First-principles data

DFT-PBEsol gives orthorhombic Ta5Rh in Cmmm (remark: without LO-TO splitting) a top optical phonon of 194 cm-1.
DFT-PBEsol gives YZrBi in I4/mmm (remark: without LO-TO splitting) a top optical phonon of 205 cm-1.